Calculated properties

We ran r2SCAN+rVV10 on AgInGeTe₄ (space group #82) and found that its electric field gradient V_zz at Ag is 2.06 ×10²¹ V/m², its asymmetry parameter η of the Ag EFG tensor is 0.00, its electric field gradient V_zz at In is 2.87 ×10²¹ V/m², its asymmetry parameter η of the In EFG tensor is 0.00, its magnitude of the In quadrupole coupling constant is 53.5 MHz and its highest NQR transition frequency for In is 8.92 MHz. When CoPt₄Cu₅ (space group #2) is calculated with r2SCAN, the electric field gradient V_zz at Co is -2.51 ×10²¹ V/m², the asymmetry parameter η of the Co EFG tensor is 0.45, the magnitude of the Co quadrupole coupling constant is 25.4 MHz and the highest NQR transition frequency for Co is 5.34 MHz.